Na₂La₂SSe₃ (space group #156); GW (G0W0@r²SCAN); calculated min. direct gap: 3.572 eV
CsRb2P (space group Fm-3m); DFT-LDA; calculated min. direct gap: 0.773 eV
La₄Sc₂O₉ (lanthanum scandium oxide) (space group #156); HSE06 hybrid DFT; calculated min. direct gap: 4.779 eV; hole effective mass (harmonic mean over directions): 4.890 m_e
BaYF₅ (barium yttrium fluoride) (space group #123); HSE06 hybrid DFT; calculated min. direct gap: 8.793 eV
GaScIn₂N₄ (gallium scandium indium nitride) (space group #139), at 8 GPa; DFT (PBEsol); calculated min. direct gap: 1.691 eV
AgI3 (space group R-3m); rSCAN; calculated min. direct gap: 0.282 eV
MgZnS₂ (magnesium zinc sulfide) (space group #160), -4.5% biaxial strain in the (0001) plane, other dimensions held; HSE06 hybrid DFT; calculated min. direct gap: 3.996 eV
zinc blende MgSe, +3% biaxial strain in the (110) plane; DFT-LDA; calculated min. direct gap: 2.168 eV [experimental value: unstrained MgSe (zinc blende, F-43m): band gap = 4.05 eV (300 K)]